DFT results

At the DFT-r2SCAN level, zincblende cadmium selenide [No. 216] shows an E_coh of 2.56 eV/atom. In the lab, CdSe (P63mc) shows a cohesive energy of 108.8 kcal/mol (atomization energy per formula unit).